Q: What does r2SCAN+rVV10 give for one Zr atom on suspended single-layer h-BN with a 21.8° tilt GB made of 5-7 rings, N-N bonded (most stable binding configuration)?
A: The height above the sheet's mid-plane is 1.43 Å, the Bader charge of Zr is 1.99 e, the Hirshfeld moment of Zr is 0.00 μB, the net spin moment is 0.0 μB, the shortest Zr-N distance is 1.98 Å and the shortest Zr-B distance is 2.30 Å.

Q: What does r2SCAN+rVV10//rev-vdW-DF2 give for Rh(acac)(CO)2(ads) → Rh(CO)2(ads) + acac(ads) on Rh(211) at a precoverage of 7.9 O nm⁻² (1.78 nm² cell, acac: acetylacetonate) (remark: the same calculation in rev-vdW-DF2 missed its lab check on clean surfaces' barriers; the surface itself rearranges; DFT didn't follow the whole path; the slab's lower magnetic state isn't used)?
A: The activation barrier from the adsorbed reactant is 0.62 eV and the energy of the transition state relative to the gas-phase reactant is -1.40 eV.

Q: What does ωB97M-V//ωB97X-D3(BJ) give for the gas-phase formation of TaCl3F2 and HF from TaCl2F3 and HCl by protonolysis (remark: this method missed its lab check on transition metals' reaction enthalpies)?
A: The reaction enthalpy at 298 K is 32.5 kJ/mol, the Gibbs energy of reaction at 100 °C and 1 bar is 37.2 kJ/mol, the Gibbs energy of reaction at 200 °C and 1 bar is 38.6 kJ/mol, the Gibbs energy of reaction at 300 °C and 1 bar is 39.9 kJ/mol and the Gibbs energy of reaction at 400 °C and 1 bar is 41.2 kJ/mol.

Q: What does HSE06 hybrid DFT give for Y on Al's site next to Zn on Al's site in alpha-Al2O3 in R-3c (charge 0, spin 1/2, about C1 symmetry, nucleus: Al with 6 O at 1.84 to 1.98 Å, 1.87 Å from the atom with the most spin)?
A: The quadrupole coupling eQVzz/h of ²⁷Al is -2.12 MHz, the field-gradient asymmetry η is 0.63, the net spin on the atom (in its Voronoi cell) is -0.007 electrons, the net s spin on the atom (in its PAW sphere) is -0.002 electrons, the net p spin on the atom (in its PAW sphere) is -0.004 electrons and the net d spin on the atom (in its PAW sphere) is -0.001 electrons.

Task: estimate the r2SCAN meta-GGA result for magnesium substituting for silicon neighboring phosphorus substituting for silicon in beta-Si3N4 (ground-state configuration in each charge state) (remark: not checked against measurements).
Answer: relaxation volume (charge +1, Fermi level at the valence band top) 6.5 Å³ and relaxation volume (charge +1, Fermi level at the conduction band bottom) 8.8 Å³

Q: What does HSE06 hybrid DFT give for phosphorus substituting for silicon neighboring sulfur substituting for oxygen in low quartz (SiO2) (charge 0, spin 1/2, about C1 symmetry, nucleus: P with 3 O at 1.59 to 1.63 Å and 1 S at 2.23 Å, part of the defect and with the most spin) (remark: this charge is never the stable one; the isotropic part lacks core polarization)?
A: The principal ³¹P hyperfine value (smallest in size) is 2615 MHz, the principal ³¹P hyperfine value (middle in size) is 2667 MHz and the principal ³¹P hyperfine value (largest in size) is 2976 MHz.

Task: estimate the ωB97M-V//ωB97X-D3(BJ) result for an intermediate in the gas-phase oxidative addition of N2H4 to RuCl2(CO)2 to give Ru(NH2)2Cl2(CO)2 (spin multiplicity 1, containing both the breaking and the forming bonds) (remark: not checked against measurements).
Answer: enthalpy at 298 K relative to the separated reactants -207.0 kJ/mol

Task: estimate the LAK on r2SCAN geometries result for an O atom (bonded to 1 In and 3 Zn; 3.43 Å from the defect) at an O vacancy with one H 2.2 Å away (charge -1; as H on metal; the missing O was bonded to 4 Zn; the metals nearest to the vacant site are Zn at 1.6 Å, Zn at 1.6 Å, Zn at 1.9 Å, Zn at 2.3 Å and Zn at 3.4 Å) in amorphous In-Zn oxide (In:Zn = 1:5) (remark: such values missed their lab check; a learned potential made the glass; it may ionize in a larger cell; metals trap two of the electrons, and in HSE06 such forms are almost never as stable as charge +1).
Answer: quadrupole coupling C_Q of ¹⁷O 1.63 MHz